We ran r2SCAN on AgMgHg2F8 (space group P-1) and found that its effective mass mn* for electrons 23° away from [1−10] is 21 m0.